Computed values

Task: estimate the DFT-r2SCAN result for a neutral N-site vacancy in Ga₂MgSiN₄ [I-42m, #121].
Answer: change in net spin moment caused by a single vacancy 1 Bohr magnetons

Q: What does DFT-r2SCAN give for a neutral Co-site vacancy in Al₅CoFe₄ [P4/mmm, #123]?
A: The change in net spin moment caused by a single vacancy is 1.24 Bohr magnetons.

Task: estimate the r2SCAN+rVV10 result for a neutral Ba-site vacancy in SnBa₂Te₃ [C2/c, #15].
Answer: change in net spin moment caused by a single vacancy 0.00 Bohr magnetons

Q: What does r2SCAN+rVV10 give for a neutral In-site vacancy in In₂GeSe [I-42d, #122]?
A: The change in net spin moment caused by a single vacancy is 0.00 Bohr magnetons.

Task: estimate the DFT-HSE06 result for a neutral S-site vacancy in SnHgAg₂SeS₃ [Cm, #8].
Answer: change in net spin moment caused by a single vacancy 0.00 Bohr magnetons

Q: What does DFT-r2SCAN give for a neutral Fe-site vacancy in L12 PtFe₃ [Pm-3m, #221]?
A: The change in net spin moment caused by a single vacancy is -2.56 Bohr magnetons.

Q: What does DFT-r2SCAN give for a neutral Pt vacancy in Pt3Bi2S2 [I213]?
A: The change in net spin moment caused by a single vacancy is 0.00 Bohr magnetons.

Task: estimate the DFT-r2SCAN result for a neutral Ag-site vacancy in GaAg₂BSe₄ [I-4, #82].
Answer: change in net spin moment caused by a single vacancy 0.00 Bohr magnetons

Task: estimate the r2SCAN+rVV10 result for a neutral Pt vacancy in La4PtSe3 [Cmmm].
Answer: change in net spin moment caused by a single vacancy 0.00 Bohr magnetons

Task: estimate the r2SCAN+rVV10 result for a neutral N-site vacancy in PtCa₂N₂ [I4/mmm, #139].
Answer: change in net spin moment caused by a single vacancy 2.95 Bohr magnetons

Task: estimate the DFT-r2SCAN result for a neutral O-site vacancy in Ru₂Lu₂O₇ [Fd-3m, #227].
Answer: change in net spin moment caused by a single vacancy 1.12 Bohr magnetons

Task: estimate the DFT-r2SCAN result for a neutral Ir-site vacancy in Ir₂AgS₄ [Fd-3m, #227].
Answer: change in net spin moment caused by a single vacancy 0.00 Bohr magnetons

Q: What does DFT-HSE06 give for a neutral O-site vacancy in W₂Pr₂O₉ [P2₁/c, #14] (remark: 4f moments left out)?
A: The change in net spin moment caused by a single vacancy is 0.00 Bohr magnetons.

Q: What does r2SCAN+rVV10 give for a neutral Cd-site vacancy in ordered Mg₀.₅Hg₀.₂₅Cd₀.₂₅S [I-42m, #121]?
A: The change in net spin moment caused by a single vacancy is 0.00 Bohr magnetons.

Task: estimate the DFT-r2SCAN result for a neutral N-site vacancy in gamma′-NiFe₃N.
Answer: change in net spin moment caused by a single vacancy 0.66 Bohr magnetons

Task: estimate the DFT-r2SCAN result for a neutral K-site vacancy in CuKSe [P6₃/mmc, #194].
Answer: change in net spin moment caused by a single vacancy 0.00 Bohr magnetons

Task: estimate the r2SCAN+rVV10 result for a neutral S-site vacancy in GaCuTeS [Cc, #9].
Answer: change in net spin moment caused by a single vacancy 0.00 Bohr magnetons

Task: estimate the r2SCAN+rVV10 result for a neutral Mg-site vacancy in Ga₂Mg₃Se₆ [R3, #146].
Answer: change in net spin moment caused by a single vacancy 0.00 Bohr magnetons

Q: What does DFT-r2SCAN give for a neutral Ga vacancy in Zr4GaC3 [P63/mmc]?
A: The change in net spin moment caused by a single vacancy is 0.00 Bohr magnetons.

Q: What does DFT-r2SCAN give for a neutral Te-site vacancy in BiKGeTe₃ [P3m1, #156]?
A: The change in net spin moment caused by a single vacancy is 0.00 Bohr magnetons.

Q: What does DFT-PBEsol give for a neutral N-site vacancy in ordered Hf₀.₅Ti₁.₅N [Amm2, #38]?
A: The change in net spin moment caused by a single vacancy is 0.00 Bohr magnetons.

Task: estimate the r2SCAN+rVV10 result for a neutral Se-site vacancy in ordered KTe₀.₅Se₁.₅ [P2₁/c, #14].
Answer: change in net spin moment caused by a single vacancy 0.00 Bohr magnetons

Q: What does DFT-r2SCAN give for a neutral N vacancy in LiN2 [P63/mmc]?
A: The change in net spin moment caused by a single vacancy is 0.00 Bohr magnetons.

Q: What does DFT-r2SCAN give for a neutral La-site vacancy in Pt₃La₂Si [Pmc2₁, #26]?
A: The change in net spin moment caused by a single vacancy is 0.00 Bohr magnetons.

Q: What does r2SCAN+rVV10 give for a neutral Sn vacancy in Ca2Pt2Sn [C2/c]?
A: The change in net spin moment caused by a single vacancy is 0.00 Bohr magnetons.

Task: estimate the HSE06+D3 result for a neutral S-site vacancy in InYS₃ [P2₁/m, #11].
Answer: change in net spin moment caused by a single vacancy 0.00 Bohr magnetons

Task: estimate the DFT-r2SCAN result for a neutral Fe vacancy in Fe2Pd6Cu [Fmmm].
Answer: change in net spin moment caused by a single vacancy -3.61 Bohr magnetons

Task: estimate the DFT-r2SCAN result for a neutral Zn vacancy in Th2AuZn3 [Fmmm].
Answer: change in net spin moment caused by a single vacancy 0.00 Bohr magnetons

Task: estimate the r2SCAN+rVV10 result for a neutral Cd-site vacancy in ordered Hg₀.₂Cd₀.₈Te [I-4, #82].
Answer: change in net spin moment caused by a single vacancy 0.00 Bohr magnetons

Task: estimate the r2SCAN+rVV10 result for a neutral Y-site vacancy in PtY₄S₂ [Cmcm, #63].
Answer: change in net spin moment caused by a single vacancy -0.10 Bohr magnetons

Q: What does DFT-r2SCAN give for a neutral O-site vacancy in Rh₂CaO₄ [Pnma, #62]?
A: The change in net spin moment caused by a single vacancy is 0.00 Bohr magnetons.

Task: estimate the DFT-r2SCAN result for a neutral O-site vacancy in DyKO₂ [R-3m, #166] (remark: 4f moments left out).
Answer: change in net spin moment caused by a single vacancy 0.00 Bohr magnetons